Computed values

Formula; Theory; Remark; ETS − EIS, with the reactants adsorbed separately as the initial state [eV]
*TiBr4 + *AlI2 → *AlBrI2 + *TiBr3 on Al-terminated Al3Ti(110); rev-vdW-DF2; "this method missed its lab check; the program warned about an electronic state; further bonds break past the saddle"; 0.30